Relaxed structures from a DFT study of a neutral Te atom on Ge's site in Cl-covered Ge(110)

They can include metastable forms and reference structures, such as a clean host or a free molecule. Learned potentials proposed many of the starting structures, and made any amorphous part.

A slab (Cl11Ge107H12Te, net moment 0.6 μB), relaxed in r2SCAN+rVV10 with the first 24 atoms held:
131
Lattice="12.0007 0 0 0 11.3144 0 0 0 32.5" pbc="T T F"
H 0 0.889 6
H 4 0.889 6
H 8.001 0.889 6
H 2 3.354 6
H 6 3.354 6
H 10.001 3.354 6
H 0 6.546 6
H 4 6.546 6
H 8.001 6.546 6
H 2 9.011 6
H 6 9.011 6
H 10.001 9.011 6
Ge 0 0 7.257
Ge 4 0 7.257
Ge 8.001 0 7.257
Ge 2 4.243 7.257
Ge 6 4.243 7.257
Ge 10.001 4.243 7.257
Ge 0 5.657 7.257
Ge 4 5.657 7.257
Ge 8.001 5.657 7.257
Ge 2 9.9 7.257
Ge 6 9.9 7.257
Ge 10.001 9.9 7.257
Ge 0 1.414 9.241
Ge 4 1.414 9.241
Ge 8.001 1.414 9.241
Ge 2 2.827 9.237
Ge 6 2.827 9.237
Ge 10.001 2.827 9.237
Ge 0 7.071 9.241
Ge 4 7.072 9.238
Ge 8.001 7.071 9.241
Ge 2 8.484 9.237
Ge 6.001 8.484 9.237
Ge 10.001 8.485 9.238
Ge 0 0.001 11.239
Ge 4 0.002 11.24
Ge 8.001 0.001 11.239
Ge 1.999 4.241 11.231
Ge 6.001 4.241 11.231
Ge 10.001 4.241 11.232
Ge 0 5.657 11.239
Ge 4 5.656 11.233
Ge 8.001 5.657 11.239
Ge 2 9.9 11.23
Ge 6.001 9.9 11.229
Ge 10.001 9.899 11.232
Ge -0.001 1.412 13.246
Ge 4 1.412 13.248
Ge 8.001 1.412 13.246
Ge 1.999 2.829 13.232
Ge 6.001 2.829 13.232
Ge 10.001 2.828 13.231
Ge 0 7.069 13.245
Ge 4 7.071 13.232
Ge 8 7.069 13.245
Ge 1.999 8.486 13.226
Ge 6.001 8.486 13.226
Ge 10 8.484 13.23
Ge 1.997 4.244 15.229
Ge 6.003 4.244 15.23
Ge 10.001 4.243 15.229
Ge 4 5.658 15.235
Ge 1.998 9.898 15.227
Ge 6.002 9.898 15.226
Ge 10 9.895 15.23
Ge 4 -0.001 15.259
Ge 8.003 5.662 15.26
Ge 11.998 5.662 15.26
Ge 8.003 11.312 15.256
Ge 11.998 11.312 15.256
Ge 1.994 2.819 17.218
Ge 6.006 2.819 17.218
Ge 10 2.829 17.223
Ge 4 7.078 17.236
Ge 1.992 8.485 17.223
Ge 6.008 8.485 17.223
Ge 10 8.498 17.239
Ge 4 1.41 17.276
Ge 8.004 1.408 17.27
Ge 11.996 1.408 17.27
Ge 8.007 7.067 17.283
Ge 11.993 7.067 17.283
Ge 1.982 4.23 19.21
Ge 6.018 4.229 19.211
Ge 10 4.225 19.227
Ge 4 5.607 19.204
Ge 1.993 9.911 19.207
Ge 6.008 9.911 19.206
Ge 10.001 9.922 19.226
Ge 0.003 0.021 19.311
Ge 7.998 0.021 19.311
Ge 8.011 5.651 19.311
Ge 11.99 5.651 19.31
Ge 4 11.311 19.3
Ge 4 7.109 21.126
Ge 2.031 2.808 21.188
Ge 5.97 2.808 21.19
Ge 10.001 2.808 21.207
Ge 1.98 8.475 21.168
Ge 6.02 8.475 21.167
Ge 10 8.496 21.193
Ge 4 1.387 21.348
Ge 8.014 7.084 21.332
Ge 11.986 7.084 21.332
Ge 0.014 1.426 21.36
Ge 7.987 1.426 21.359
Ge 10.001 4.243 23.15
Ge 1.966 4.263 23.125
Ge 6.037 4.263 23.127
Ge 2.014 9.863 23.141
Ge 5.986 9.863 23.14
Ge 10.001 9.915 23.148
Ge 0.022 11.226 23.326
Ge 4 11.216 23.329
Ge 7.979 11.226 23.326
Ge 8.027 5.635 23.352
Ge 11.977 5.634 23.352
Te 4.001 5.92 23.512
Cl 10 2.966 24.878
Cl 2.13 3.083 24.909
Cl 5.872 3.085 24.913
Cl 2.056 8.57 24.878
Cl 5.945 8.569 24.877
Cl 10.002 8.609 24.86
Cl 4.001 0.419 25.426
Cl 0.086 0.467 25.412
Cl 7.915 0.466 25.411
Cl 0.018 6.066 25.471
Cl 7.985 6.067 25.471
